With DFT (PBEsol), we obtain for tetragonal Sr$_{2}$Pd$_{3}$ZnGa$_{4}$ in P-4m2, No. 115 (same cell size and shape as Sr$_{2}$Au$_{3}$ZnGa$_{4}$) a calculated bandgap energy of 0.0 eV.
Calculations on Ba2MgUO6 in Fm-3m (ε_biax = +3% in the (111) plane) with r²SCANh yield a calculated bandgap energy of 3.3 eV.
With r2SCAN meta-GGA, we obtain for monoclinic In$_{2}$AlGa$_{2}$P$_{4}$As in Cm, No. 8 (-2.4% uniaxial strain parallel to [100]) a calculated bandgap energy of 1.6 eV.
Calculations on trigonal Cs$_{2}$LiRhF$_{6}$ in P-3m1, No. 164 (-2% uniaxial strain parallel to [11-20]) with r2SCAN meta-GGA yield a calculated bandgap energy of 2.8 eV.